Simulation summary

With rev-vdW-DF2//r²SCAN+rVV10, we obtain for the reaction O-Fe(C5H5)* + NH3 → O-Fe(NH2)* + CpH (co-reactant's ligand exchange; following O-H* + FeCp2 → O-Fe(C5H5)* + CpH; the grafted Fe is bonded to one O and one OH of the surface) on α-cristobalite SiO2(101) surface with a single-silanol density of 4.9 nm⁻² (1.63 nm² cell) (remark: not checked against measurements) an adsorption energy of the reactant before it reacts (negative values mean binding) of -0.87 eV, a reaction energy with both reactants and products at infinite separation of 0.63 eV, a best-site reaction energy including product desorption, from separated reactants to separated products (best of the sites found) of 0.60 eV, a reaction energy from separated reactants to adsorbed products, before desorption of -0.39 eV and a desorption energy of the gas-phase product of 1.02 eV.